crystal, space group, case, theory, remark, result
Ta2NbP, Cmcm, "(010) surface, 9.6 Å film", mBEEF, -, work function 4.3 eV
tetragonal MgLaPt, P4/nmm, -, TM, -, density of states within about 0.4 eV of the Fermi level 0.691 states/eV per atom
spinel CuCo2O4, -, "neutral vacancy on the O sublattice, 28-atom supercell, elemental reference states", hybrid DFT (HSE06), doubtful: it includes the strain energy of another functional's geometry, formation energy 3.8 eV
orthorhombic Cs2MnSnTe4 (001), Fddd, thickness t = 12.7 Å, DFT-PBEsol, -, electron affinity 3.5 eV
orthorhombic In3Ga3As4Sb2, Pmm2, "Sn-on-Sb substitution (next to 4 In), 1 of 4 replaced", hybrid DFT (HSE06), doubtful, substitution energy 0.9 eV
orthorhombic Ti2Zn5Sn, Pbam, "Cd-on-Zn substitution (site 3 of 3), 1 of 20 replaced", MACE-MPA-0 (machine-learned potential), -, substitution energy 0.4 eV
cubic Mg3Gd (110), Fm-3m, thickness t = 7.7 Å, PBEsol+U, not the ground state, work function 3.7 eV
monoclinic YScAlInN4, P2/m, -, WC, -, formation energy -1.4 eV/atom